Simulation summary

Crystal	Space group	Case	Functional	Result
hexagonal Sc4Sb3Te	No. 194	-	r2SCAN+rVV10	net magnetic moment 0.00 μB/atom
orthorhombic Sc5Zr5Ga6	No. 38	(1 0 0) slab	r2SCAN	surface energy 1.60 J/m2